When Bi₃AgNa₂S₆ (C2/m, No. 12) (-0.5% biaxial strain parallel to (001)) is calculated with GGA-PBE, the longest distance from Na to its first shell of neighbours is 2.974 Å and the strain normal to the (001) plane is 0.562 %.
When NaTiSSe (Pmm2) is calculated with DFT-LDA, the longest distance from Na to its first shell of neighbours is 2.792 Å.
We ran r²SCAN on Na₅H₇Se₄O₁₈ (P-1, No. 2) and found that its longest distance from Na to its first shell of neighbours is 2.924 Å.
When Na₄TeO₅ (P-1, No. 2) is calculated with GGA-PBE, the longest distance from Na to its first shell of neighbours is 2.701 Å.
We ran GGA-PBEsol on Na2HgGeO4 (Pmm2) and found that its longest distance from Na to its first shell of neighbours is 2.392 Å.
When Li₂NaRbO₂ (Pmn2₁, No. 31) (under uniaxial strain of +2.4% in the [001] direction) is calculated with GGA-PBEsol, the longest distance from Na to its first shell of neighbours is 2.494 Å and the mean transverse strain is -0.158 %.
We ran r²SCAN on PdCuNa₄F₈ (P-1, No. 2) (-0.8% biaxial strain parallel to (100)) and found that its longest distance from Na to its first shell of neighbours is 2.611 Å.
When thenardite (anhydrous sodium sulfate) (Fddd, No. 70) (under uniaxial strain of +1% in the [100] direction) is calculated with DFT-LDA, the longest distance from Na to its first shell of neighbours is 2.446 Å and the mean transverse strain is -0.271 %.
We ran GGA-PBEsol on Bi₂Na₃ (C2/c, No. 15) (under uniaxial strain of -2.4% in the [100] direction) and found that its longest distance from Na to its first shell of neighbours is 4.039 Å and its mean transverse strain is 0.757 %.
We ran GGA-PBE on Na₂FBr (Pmmn, No. 59) (-1.6% biaxial strain parallel to (100)) and found that its longest distance from Na to its first shell of neighbours is 2.489 Å and its strain normal to the (100) plane is 0.765 %.
When NaFeO2 (C2/m) (+1% uniaxial strain along [001]) is calculated with GGA-PBEsol, the longest distance from Na to its first shell of neighbours is 2.394 Å and the mean transverse strain is -0.173 %.
We ran GGA-PBEsol on sodium azide (C2/m, No. 12) (at 1.5 GPa) and found that its longest distance from Na to its first shell of neighbours is 2.472 Å and its change in volume is -7.933 %.
When Na₂Sb₂TeSe₃ (Pm, No. 6) (-3% biaxial strain parallel to (001)) is calculated with GGA-PBEsol, the longest distance from Na to its first shell of neighbours is 3.145 Å and the strain normal to the (001) plane is 2.862 %.
When sodium magnesium trifluoride (Pnma, No. 62) (under uniaxial strain of +1.5% in the [100] direction) is calculated with GGA-PBEsol, the longest distance from Na to its first shell of neighbours is 2.699 Å and the mean transverse strain is -0.419 %.
When Na3Sb (Pmm2) is calculated with r²SCAN, the longest distance from Na to its first shell of neighbours is 3.750 Å.
We ran GGA-PBE on alpha-sodium trioxovanadate(V) (+2% biaxial strain parallel to (001)) and found that its longest distance from Na to its first shell of neighbours is 2.737 Å and its strain normal to the (001) plane is -0.937 %.
When Ag₂Na₃F₅ (Immm, No. 71) (under uniaxial strain of +2% in the [001] direction) is calculated with GGA-PBE, the longest distance from Na to its first shell of neighbours is 2.444 Å and the mean transverse strain is -0.733 %.
When Li₂NaF₃ (P2/m, No. 10) (-0.5% biaxial strain parallel to (010)) is calculated with GGA-PBEsol, the longest distance from Na to its first shell of neighbours is 2.192 Å and the strain normal to the (010) plane is 0.334 %.
We ran GGA-PBEsol on natroxalate (NaCO₂) (under uniaxial strain of -0.5% in the [010] direction) and found that its longest distance from Na to its first shell of neighbours is 2.528 Å and its mean transverse strain is 0.207 %.
We ran GGA-PBE on sodium iron trifluoride (Cmcm, No. 63) (+0.5% biaxial strain parallel to (010)) and found that its longest distance from Na to its first shell of neighbours is 2.621 Å.
We ran GGA-PBE on AgNaS (Pnma, No. 62) and found that its longest distance from Na to its first shell of neighbours is 3.504 Å.
When CdNa (Pmmn, No. 59) (under uniaxial strain of +1.2% in the [100] direction) is calculated with GGA-PBEsol, the longest distance from Na to its first shell of neighbours is 3.463 Å and the mean transverse strain is -0.183 %.
We ran GGA-PBEsol on K2NaGaAs2 (Ibam) (-3% biaxial strain in the (001) plane) and found that its longest distance from Na to its first shell of neighbours is 3.351 Å and its strain normal to the (001) plane is 1.650 %.
We ran GGA-PBE on NaKH₂Te₂ (Pm, No. 6) (under uniaxial strain of +3.6% in the [010] direction) and found that its longest distance from Na to its first shell of neighbours is 4.082 Å and its mean transverse strain is -0.882 %.
When Na2LiNi3O6 (P-1) (-4.5% biaxial strain in the (010) plane) is calculated with GGA-PBEsol, the longest distance from Na to its first shell of neighbours is 2.318 Å and the strain normal to the (010) plane is 4.074 %.
When Na2CO3 (C2/m) (+1.2% biaxial strain in the (001) plane) is calculated with GGA-PBE, the longest distance from Na to its first shell of neighbours is 2.757 Å and the strain normal to the (001) plane is -1.127 %.
When NaHZnSiO₄ (P2₁2₁2₁, No. 19) (+2.25% biaxial strain parallel to (100)) is calculated with GGA-PBEsol, the longest distance from Na to its first shell of neighbours is 2.844 Å and the strain normal to the (100) plane is -1.564 %.
When Ag₃Na₂Cl₅ (C2/m, No. 12) (-3% biaxial strain parallel to (100)) is calculated with GGA-PBEsol, the longest distance from Na to its first shell of neighbours is 2.809 Å and the strain normal to the (100) plane is 3.840 %.
We ran GGA-PBEsol on orthorhombic sodium tantalum oxide (Pnma, No. 62) (at 2 GPa) and found that its longest distance from Na to its first shell of neighbours is 2.709 Å and its change in volume is -1.526 %.
When Ag2Na2Cl3Br (Pmm2) (+0.8% biaxial strain in the (001) plane) is calculated with GGA-PBE, the longest distance from Na to its first shell of neighbours is 2.994 Å and the strain normal to the (001) plane is -0.785 %.
We ran GGA-PBEsol on InNa₅Se₂S₂ (P2₁, No. 4) (under uniaxial strain of +1% in the [001] direction) and found that its longest distance from Na to its first shell of neighbours is 3.723 Å and its mean transverse strain is -0.385 %.
When Cr₄Na₄PAs₃ (Pmm2, No. 25) (under uniaxial strain of +2.4% in the [001] direction) is calculated with GGA-PBEsol, the longest distance from Na to its first shell of neighbours is 3.663 Å and the mean transverse strain is -0.612 %.